Simulation summary

Formula & Space group & System & Functional & Remark & Minimum hydrogen ion kinetic energy to reach the recoil threshold for any stable defect [eV] & Minimum helium ion kinetic energy to reach the recoil threshold for any stable defect [eV] & Minimum boron ion kinetic energy to reach the recoil threshold for any stable defect [eV] & Minimum fluorine ion kinetic energy to reach the recoil threshold for any stable defect [eV] & Minimum argon ion kinetic energy to reach the recoil threshold for any stable defect [eV] & Minimum arsenic ion kinetic energy to reach the recoil threshold for any stable defect [eV] \\
\hline
AlSb & F-43m & recoiling Al atom, bonded to 4 Sb, 144-atom cell at 0 K, kicked about 3° off [100], 53° from pointing at a bonded neighbour, on a line that passes 2.0 Å from the Sb atom 4.7 Å ahead & r²SCAN molecular dynamics & not checked against measurements; from the kinematics of one head-on collision with a free atom & 98.7 & 30.4 & 16.8 & 14.1 & 14.2 & 17.6 \\